First-principles data

A sheet of SnPtSe4 (-1.5% biaxial strain in its plane) was studied in PBE, where its EA equals 4.62 eV.
Within PBE, a sheet of Sb4Se3Te3 (+2.25% uniaxial strain along a shortest lattice vector) is found to have an EA of 4.80 eV.
Within MS2, a free-standing 2D crystal of ordered In<sub>0.75</sub>Ga<sub>0.25</sub>Te (remark: doubtful) is found to have an EA of 3.92 eV.
A free-standing 2D crystal of ordered W<sub>0.5</sub>Mo<sub>0.5</sub>Se<sub>2</sub> (+2.25% uniaxial strain along a shortest lattice vector, other dimensions held) was studied in PBEsol, where its EA equals 3.82 eV.
Within PBEsol, a free-standing 2D crystal of molybdenum diselenide (+3% biaxial strain in its plane) is found to have an EA of 4.23 eV.
Within PBE, a sheet of GaNbO2Se2 (remark: doubtful) is found to have an EA of 4.60 eV.
Within PBEsol, a sheet of Sn3SSe5 (remark: doubtful) is found to have an EA of 5.30 eV.
A free-standing 2D crystal of ordered In<sub>0.5</sub>Ga<sub>0.5</sub>Te was studied in PBE+D3 (remark: doubtful), where its EA equals 4.04 eV.